Calculated properties

| Formula | Space group | Case | Method | Remark | Result |
|---|---|---|---|---|---|
| Mg2ZnO3 | P-3m1, trigonal | neutral zinc vacancy defect, 24-atom cell | PBE | - | average outward breathing displacement of the defect's nearest neighbours 0.088 Å; maximum host-atom displacement 0.094 Å |
| half-Heusler ZrCoBi (110) | - | 4.4 Å film | PBE | - | theoretical Eg (direct) 0.428 eV |
| YB4 | P4/mbm | neutral Y vacancy, 40-atom cell | r2SCAN | - | average outward breathing displacement of the defect's nearest neighbours 0.001 Å; maximum host-atom displacement 0.079 Å |
| CuPt-ordered GaAlAs2 | R3m | (11-20) surface, 16.0 Å film | HSE06@PBE | - | E_vac − E_CBM 3.94 eV |
| MoSi2C3 | P3m1 | Sb substituting for Si (site 1 of 2), 25% Sb | PBEsol | - | mean density of states in a window of roughly ±0.4 eV centred on EF 0.432 states/eV per atom |
| TiMoCoAl5 | P4/mmm, tetragonal | - | r²SCAN+rVV10 | - | mean density of states in a window of roughly ±0.4 eV centred on EF 0.652 states/eV per atom |
| ordered ZnSe0.5Te0.5 | P-4m2, tetragonal | - | PBEsol | - | unit cell dimension a 4.142 Å; c-axis length 5.830 Å |
| Ta3N5 | Cmcm | (001) surface, 15.4 Å film | BLYP | doubtful: it includes the strain energy of another functional's geometry | surface energy per unit area 1.28 J/m2 |